Formula; Space group; System; measured; Theory; Remark; Result
LuSc2N3; Immm, #71; +2.4% uniaxial strain along [001]; -; MACE-MPA-0 (machine-learned potential); without LO-TO splitting; highest zone-center phonon 530 cm-1
cubic PbTiO3; Pm-3m; -; -; revPBE; -; theoretical band gap 1.68 eV
Fe4Pt5Ni7; P-4m2, #115; -; -; MACE-MPA-0 (machine-learned potential); -; lowest optical phonon at the zone centre (negative if imaginary) 61.53 cm⁻¹
NbMoTe4; P-6m2, #187; -; -; vdW-DF-cx; -; density of states within about 0.2 eV of the Fermi level 0.568 states/eV per atom
FeB-type zirconium monogermanide; -; -; -; PET-MAD-S 1.6 (machine-learned potential); -; volume 18.9 Å³/atom
rutile (titanium dioxide); -; -; TiO2 (anatase, I41/amd): electron mass = 1 m_e (approximate); PW91; doubtful; electron effective mass 0.87 m_e
Cd2Zn2PbGeO8; Pmm2; +4.5% shear strain between [100] and [010]; -; DFT-PBE; -; "mean distance to the nearest neighbour 2.023 Å; shortest distance from Pb to its first shell of neighbours 2.083 Å; longest distance from Pb to its first shell of neighbours 2.274 Å"
NaLaTi2O6 (sodium lanthanum titanate); Pmm2, #25; -; -; DFT (LDA); -; lowest optical phonon at the zone centre (negative if imaginary) 46.72 cm⁻¹